DFT results

a Si dangling bond with three N back-bonds plus an added F atom near the interface between Si$_{3}$N$_{4}$ and the polar faces of Al$_{0.25}$Ga$_{0.75}$N (5.1 Å into the amorphous Si3N4 from interface 2, the N face, (000-1), of Al0.25Ga0.75N against Si3N4) was studied in HISS (remark: one site in one model; shallow levels aren't counted; a lower structure may be missing), where its stable charge state across the Al$_{0.25}$Ga$_{0.75}$N band gap equals 0.00 e.
Within PBEsol on HSE06 geometries, a Pt atom occupying a Ga lattice site (Pt$_{Ga}$) in gallium arsenide (GaAs) (charge +1, spin 1, about Cs symmetry, nucleus: As with 4 Ga at 2.45 to 2.46 Å, 6.2 Å from the atom with the most spin, mean of 2 alike, the higher in isotropic coupling's size of 2 such) (remark: the ground state is unsure; sensitive to the k-mesh; the isotropic part lacks core polarization; in a test radical the isotropic part was over 25% off the all-electron value) is found to have an A$_{iso}$(⁷⁵As) of 26.2 MHz and an axial hyperfine interaction parameter b for ⁷⁵As (where A∥ = a + 2b) of 4.52 MHz.
W on Si's site in 3C-SiC in F-43m (net spin 1 μB at charge +1 and 2 μB at charge 0) was studied in DD-r2SCAN, where its generalized coordinate change ΔQ, charge states +1/0 equals 0.58 amu^½ Å and its max. atomic displacement, +1/0 equals 0.05 Å.
WO$_{3}$(C$_{6}$H$_{5}$O)(OH)²⁻ (aq) (distorted trigonal bipyramidal, singlet, ligand bound by 1 phenolic O; ligand, in any protonation state: phenolate) was studied in ωB97M-V/SMD//B3LYP-D4 with no outer waters, where its IAO partial charge of W equals 2.02 e, its intrinsic atomic orbital charge on the phenolate ligand equals -0.72 e, its average oxo ligand charge (IAO) equals -0.91 e, its partial charge on the hydroxide ligand from intrinsic atomic orbital analysis equals -0.55 e and its maximum hydrogen IAO charge equals 0.382 e.
Within DD-PBE0 on HSE06 geometries, a Bi–vacancy defect pair (Bi$_{Ge}$–Va$_{Ge}$) in germanium (Ge) (at the measured lattice, charge 0, spin 1/2, about Cs symmetry, nucleus: Ge with 3 Ge at 2.47 to 2.50 Å, with the most spin, mean of 2 alike) (remark: probably depends on the cell's size; sensitive to the k-mesh) is found to have an atomic spin population (Voronoi partitioning) of 0.139 electrons.
The reaction Si-N + HCl → Si-Cl + H-N of one molecule with one Si-N bond in hydrogenated amorphous silicon carbon nitride (SiCN:H) with 21 at.% H (model composition Si$_{46}$N$_{32}$C$_{26}$H$_{28}$) (at one 1.71 Å bond picked for a low transition state and as typical, with the attacked Si bonded to 1 H and 3 N, and the leaving N to 1 H and 2 Si at angles of 92° and 131° to the bond) was studied in r2SCAN+rVV10 (remark: not checked against measurements; the glass is a bond-switching model; this glass's gap and easiest reactions may be those of defects), where its reactant complex energy with respect to the isolated molecule and the empty glass equals -0.58 eV.
An O atom (bonded to 1 Ga and 2 Zn; 2.62 Å from the defect) at an O vacancy with one H 4.2 Å away (charge -1; as H on metal; the missing O was bonded to 1 Ga and 3 Zn; the metals nearest to the vacant site are Zn at 1.4 Å, Zn at 1.4 Å, Zn at 1.6 Å, Zn at 3.4 Å and Zn at 3.4 Å) in amorphous In-Ga-Zn oxide (In:Ga:Zn = 1:3:6) was studied in LAK on r2SCAN geometries (remark: such values missed their lab check; a learned potential made the glass; metals trap two of the electrons, and in HSE06 such forms are almost never as stable as charge +1), where its oxygen-17 quadrupolar coupling C_Q equals 4.48 MHz.
Within ωB97M-V/C-PCM//B3LYP-D4, H$_{2}$SO$_{5}$ oxidation of the Ge–Ge linkage of GeH(OH)$_{2}$-GeH$_{3}$ (a molecular model of germanium) in water (3 further explicit waters, etchant at 1 mol/L, its parts already together, multistep oxidation) (remark: this method missed its lab check; B3LYP-D4 and ωB97M-V disagree, so the saddle may be misplaced; probably too high, as this functional overestimates saddles with a long O-O bond; ωB97M-V's barriers for Ge and SiGe are far above those from measured etch rates) is found to have an activation free energy at 25 °C (largest rise from the reactants or any earlier minimum) of 110.4 kJ/mol and a log10 of the reaction rate per bond in 1/s from the Eyring equation at 25 °C with the preassociated etchant complex at 1 M of -6.5.